Computed values

[DFT-r2SCAN] MgSiF6 (P-31c, trigonal): electron mass (in the ab plane) = 0.57 m_e, electron mass (along c) = 0.54 m_e
[DFT-r2SCAN] ErP3O9 (Cc, monoclinic): mean electron mass = 0.55 electron masses
[r2SCAN+U+rVV10] Tl2CoBr4 (P21/m, monoclinic): net moment = 0.0 μB per atom
[DFT-r2SCAN] LaScGa (Pnma, orthorhombic): energy of formation = -0.5 eV per atom